Simulation summary

NiPd2Sn4 [No. 8] by MACE-MPA-0 (machine-learned potential) => bulk modulus 89 GPa
HfCr2N [No. 65] by BLYP => density of states within about 0.2 eV of the Fermi level 0.975 states/eV per atom, mean Fermi velocity 2.125 10⁵ m/s
TiTaNiGa5 [P4/mmm] by DFT-PBEsol => transverse speed of sound in a polycrystal 2.749 km/s, elastic Debye temperature 371.8 K
ScAuSn [No. 62] by DFT-HSE06 (remark: doubtful: it includes the strain energy of another functional's geometry) => formation energy -0.7 eV per atom
CrFePt6 [No. 123], +1.6% biaxial strain parallel to (110) by DFT-PBEsol => calculated band gap 0.0 eV
NaLaNiCuAs2 [No. 187], -1.6% biaxial strain parallel to (0001) by DFT-HSE06 => volume 20 Å³ per atom
Zr4NO [I41md], -2% uniaxial strain along [001] by DFT (LDA) (remark: doubtful: the average over energy may be far from the value at the Fermi level itself, and can even change the other way) => density of states within about 0.4 eV of the Fermi level 0.511 states/eV per atom
Ag2SbOF5 [Imm2] by SOGGA => volume 19 Å³ per atom
Ag2ZrSSe2 [No. 36] by DFT-PBEsol => volume 24 Å³ per atom
ordered GaSb0.25P0.75 [No. 186] by GFN1-xTB (tight binding) => elastic constant C44 27.72 GPa, Poisson's ratio (Hill average) 0.283, Vickers hardness (empirical estimate) 5.091 GPa, longitudinal speed of sound in a polycrystal 5.093 km/s, transverse speed of sound in a polycrystal 2.802 km/s, elastic Debye temperature 323.0 K
FeNiCu2 [P4mm] by PET-OMat-S (machine-learned potential) (remark: without LO-TO splitting) => highest zone-center phonon frequency 277 cm⁻¹
FeMoB2 [Amm2] by PBEsol+DMFT => largest lasting moment of a d shell in the paramagnet 1.244 μB, largest instantaneous moment of a d shell 2.046 μB, mass enhancement of the quasiparticles 2.817
Pd2PtCo5 [No. 65] by EAM (force field) => bulk modulus 202 GPa
In3Ga2BP6 [P3m1], on the lattice of In3Ga2BAs6 by DFT-HSE06 => calculated smallest direct gap 0.431 eV
Ir2AgCu3Al2 [No. 160], -2% biaxial strain parallel to (0001) by DFT-r2SCAN => density of states within about 0.2 eV of the Fermi level 0.410 states/eV per atom, energy relative to the unstrained cell 13.85 meV/atom, mean in-plane stress, positive in tension -8.236 GPa
Sr3PtAl2InSb2 [Amm2] by rMS-RPBEl => calculated band gap 0.0 eV
CSi7 [No. 115], -1.5% uniaxial strain parallel to [110] by MEAM (force field) => volume 17 Å³ per atom
dreyerite (BiVO4), +2.25% uniaxial strain parallel to [001] by DFT-HSE06 => calculated smallest direct gap 3.819 eV, energy relative to the unstrained cell 4.670 meV/atom, uniaxial stress, positive in tension 4.623 GPa
Ga2GeTe [No. 39] by DFT-r2SCAN => density 5.302 g/cm³, mean distance to the nearest neighbour 2.500 Å, lattice constant a 8.466 Å, lattice constant b 8.435 Å, lattice constant c 11.92 Å
In3PtAu2 [No. 123] by DFT (LDA) => bulk modulus 132 GPa
LiAgIn2Se4 [No. 42] by sX-LDA => calculated band gap 1.3 eV
MgZn2Cl6 [C2/m], -1.5% biaxial strain in the (001) plane by r2SCAN+rVV10 => lattice constant a 15.29 Å, lattice constant b 3.511 Å, lattice constant c 7.232 Å, density 3.228 g/cm³, mean distance to the nearest neighbour 2.454 Å, shortest distance from Zn to its first shell of neighbours 2.446 Å
BaIrRhO6 [No. 149] by r2SCAN-L => calculated band gap 0.0 eV
MnNiSe2O8 [P-3m1] by DFT-PBEsol (remark: not the ground state) => elastic constant C44 18.45 GPa, largest spin moment on one atom 4.389 μB, Poisson's ratio (Hill average) 0.359, longitudinal speed of sound in a polycrystal 5.557 km/s, transverse speed of sound in a polycrystal 2.603 km/s, elastic Debye temperature 374.9 K